DFT results

## Ni6Rh3Sb7Te5 [P31m], (0001) surface, slab: large
BEEF-vdW, on RPBE's structures results
adsorption energy of C by BEEF-vdW: 4.40 eV
adsorption energy of CH3 by BEEF-vdW: 0.90 eV
adsorption energy of C less that of CH3 by BEEF-vdW: 3.49 eV

## Sc2CoGe6 [Cmce, orthorhombic], (001)-oriented surface
BEEF-vdW, on RPBE's structures results
adsorption energy of C by BEEF-vdW: 3.81 eV
adsorption energy of CH3 by BEEF-vdW: 0.38 eV
adsorption energy of C less that of CH3 by BEEF-vdW: 3.44 eV